TiTaIr2 (Pm, no. 6) / LDA / density of electronic states g(E) within roughly 0.2 eV on either side of the Fermi level: 0.742 states/eV per atom / mean Fermi speed: 3.604 10⁵ m/s
VSi2 (P6222, no. 180), fixed HfSi2 cell / rMS-RPBEl / density of electronic states g(E) within roughly 0.2 eV on either side of the Fermi level: 0.648 states/eV per atom
La2Pd2GeAs (P-6m2, no. 187), under 2 GPa / vdW-DF-cx / density of electronic states g(E) within roughly 0.2 eV on either side of the Fermi level: 0.620 states/eV per atom
AuB (P-3m1) / HSE / density of electronic states g(E) within roughly 0.2 eV on either side of the Fermi level: 0.286 states/eV per atom / mean Fermi speed: 10.05 10⁵ m/s